Computed values

Y₆N₃SeS₂ [#12] / r2SCAN / reflectance at 450 nm 12 % / reflectance at 550 nm 21 % / reflectance at 633 nm 45 % / reflectance at 650 nm 48 %
La3CuAl4 [Pmmn] / r2SCAN / reflectance at 450 nm 57 % / reflectance at 550 nm 59 % / reflectance at 633 nm 57 % / reflectance at 650 nm 58 %
ScPt₅Al₂ [#139] / r2SCAN / reflectance at 450 nm 57 % / reflectance at 550 nm 54 % / reflectance at 633 nm 50 % / reflectance at 650 nm 49 %
LiGd₂Ru [#225] / r2SCAN / reflectance at 450 nm 43 % / reflectance at 550 nm 48 % / reflectance at 633 nm 50 % / reflectance at 650 nm 51 %
Ag₃Au₄Ga₄ [#2] / r2SCAN / reflectance at 450 nm 71 % / reflectance at 550 nm 72 % / reflectance at 633 nm 74 % / reflectance at 650 nm 75 %
PdSbTe [#14] / r2SCAN+rVV10 / reflectance at 450 nm 56 % / reflectance at 550 nm 57 % / reflectance at 633 nm 54 % / reflectance at 650 nm 54 %
Hf2MnIr [P4/mmm] / r2SCAN / reflectance at 450 nm 53 % / reflectance at 550 nm 52 % / reflectance at 633 nm 52 % / reflectance at 650 nm 51 %
AgSbSe₂ [#141] / r2SCAN / reflectance at 450 nm 61 % / reflectance at 550 nm 58 % / reflectance at 633 nm 60 % / reflectance at 650 nm 60 %